At the ωB97X-D3(BJ) level, the transition state of the gas-phase protolysis Mo((CH3)3CN)2(N(CH3)2)2 + N2H4 → Mo((CH3)3CN)2(N(CH3)2)(NH2NH) + HN(CH3)2 (S = 0 pathway) shows a d(H–N) of the forming bond of 1.26 Å and a Mayer bond order between the bond-forming H and N atoms of 0.48.
At the ωB97X-D3(BJ) level, an intermediate of the gas-phase silylation Hf(N(CH3)2)4 + SiH2Cl2 → Hf(N(CH3)2)3(SiHCl2) + HN(CH3)2 (singlet state, with the old Hf-N and the new H-N as its only reacting bonds) shows a H-N bond distance (bond that forms during the reaction) of 1.02 Å and a H-N Mayer bond order (bond formed by the reaction) of 0.91.
At the ωB97X-D3(BJ) level, the transition state of the gas-phase protolysis SiH3N(CH3)2 + H2O2 → SiH3OOH + HN(CH3)2 (singlet path) shows a d(H–N) of the forming bond of 1.20 Å and a Mayer bond order between the bond-forming H and N atoms of 0.58.